Calculated properties

* CaPt2ZnAl (I-4m2, No. 119): r2SCAN Pt 5d orbital occupancy per atom 9.3, normalized first moment of the occupied Pt 5d projected density of states about EF -3.51 eV, Zn 3d orbital occupancy per atom 10, normalized first moment of the occupied Zn 3d projected density of states about EF -7.38 eV, Al 3p orbital occupancy per atom 2.4, normalized first moment of the occupied Al 3p projected density of states about EF -3.86 eV
* La2IrSi3 (P6/mmm, No. 191): r2SCAN La 5d orbital occupancy per atom 2.1, normalized first moment of the occupied La 5d projected density of states about EF -2.53 eV, La 4f orbital occupancy per atom 0.2, normalized first moment of the occupied La 4f projected density of states about EF -1.76 eV, Ir 5d orbital occupancy per atom 8.1, normalized first moment of the occupied Ir 5d projected density of states about EF -2.69 eV
* La3Zn2In3 (Immm): r2SCAN La 5d orbital occupancy per atom 2.4, normalized first moment of the occupied La 5d projected density of states about EF -1.96 eV, La 4f orbital occupancy per atom 0.2, normalized first moment of the occupied La 4f projected density of states about EF -1.10 eV, Zn 3d orbital occupancy per atom 9.9, normalized first moment of the occupied Zn 3d projected density of states about EF -7.54 eV
* La5Fe2Bi (Fmmm, No. 69): r2SCAN Bi 6s orbital occupancy per atom 1.6, normalized first moment of the occupied Bi 6s projected density of states about EF -10.97 eV, Bi 6p orbital occupancy per atom 3.7, normalized first moment of the occupied Bi 6p projected density of states about EF -2.59 eV
* Tl3AcBi2Te6 (C2/m, No. 12): r²SCAN+rVV10 Tl 6s orbital occupancy per atom 1.9, centroid of the occupied Tl 6s PDOS (E_VBM = 0) -4.80 eV, Tl 6p orbital occupancy per atom 1.1, Bi 6s orbital occupancy per atom 2.0, centroid of the occupied Bi 6s PDOS (E_VBM = 0) -10.76 eV, Bi 6p orbital occupancy per atom 2.5
* Na2HgF6 (Pnnm): r2SCAN Hg 5d orbital occupancy per atom 9.2, centroid of the occupied Hg 5d PDOS (E_VBM = 0) -5.47 eV, F 2p orbital occupancy per atom 5.6, centroid of the occupied F 2p PDOS (E_VBM = 0) -1.73 eV
* Co3MnS4 (P-43m, No. 215): r2SCAN Co 3d orbital occupancy per atom 7.5, centroid of the occupied Co 3d PDOS (E_VBM = 0) -2.50 eV, Mn 3d orbital occupancy per atom 5.6, centroid of the occupied Mn 3d PDOS (E_VBM = 0) -2.70 eV, S 3p orbital occupancy per atom 4.8, centroid of the occupied S 3p PDOS (E_VBM = 0) -3.79 eV
* PdSn4S3 (Pm, No. 6): r²SCAN+rVV10 Pd 4d orbital occupancy per atom 9.4, normalized first moment of the occupied Pd 4d projected density of states about EF -3.15 eV, Sn 5s orbital occupancy per atom 1.7, normalized first moment of the occupied Sn 5s projected density of states about EF -6.29 eV, Sn 5p orbital occupancy per atom 1.9, S 3p orbital occupancy per atom 4.6
* Rh2AuIn (P4/mmm, No. 123): r2SCAN Rh 4d orbital occupancy per atom 8.5, normalized first moment of the occupied Rh 4d projected density of states about EF -2.04 eV, Au 5d orbital occupancy per atom 9.6, normalized first moment of the occupied Au 5d projected density of states about EF -4.52 eV, In 5s orbital occupancy per atom 1.1, normalized first moment of the occupied In 5s projected density of states about EF -6.45 eV
* C4H10Cl2NOP (P21/c, No. 14): r²SCAN+rVV10 O 2p orbital occupancy per atom 4.9, centroid of the occupied O 2p PDOS (E_VBM = 0) -2.66 eV, N 2p orbital occupancy per atom 4.2, centroid of the occupied N 2p PDOS (E_VBM = 0) -4.11 eV, Cl 3p orbital occupancy per atom 5.3, centroid of the occupied Cl 3p PDOS (E_VBM = 0) -2.78 eV
* Ba3ZnGa2 (Cmmm, No. 65): r2SCAN Ga 4p orbital occupancy per atom 2.7, normalized first moment of the occupied Ga 4p projected density of states about EF -0.96 eV
* La3CoAl (C2/m): r2SCAN Al 3p orbital occupancy per atom 2.1, normalized first moment of the occupied Al 3p projected density of states about EF -1.54 eV
* LiCr2F6 (Pc): r²SCAN+U Cr 3d orbital occupancy per atom 4.1, centroid of the occupied Cr 3d PDOS (E_VBM = 0) -3.41 eV, F 2p orbital occupancy per atom 5.7, centroid of the occupied F 2p PDOS (E_VBM = 0) -6.57 eV
* Ti6In2S (P-62m, No. 189): r2SCAN Ti 3d orbital occupancy per atom 3.0, normalized first moment of the occupied Ti 3d projected density of states about EF -1.28 eV, In 5s orbital occupancy per atom 1.2, normalized first moment of the occupied In 5s projected density of states about EF -6.03 eV, In 5p orbital occupancy per atom 2.6, normalized first moment of the occupied In 5p projected density of states about EF -2.32 eV
* C6H12Cl2CuN4O4 (P21/c, No. 14): r²SCAN+rVV10 N 2p orbital occupancy per atom 4.1, centroid of the occupied N 2p PDOS (E_VBM = 0) -6.14 eV, H 1s orbital occupancy per atom 0.5, centroid of the occupied H 1s PDOS (E_VBM = 0) -7.28 eV, Cl 3p orbital occupancy per atom 5.7, centroid of the occupied Cl 3p PDOS (E_VBM = 0) -1.33 eV
* KCuMnSe3 (P21/m): r2SCAN Se 4p orbital occupancy per atom 4.8, normalized first moment of the occupied Se 4p projected density of states about EF -3.13 eV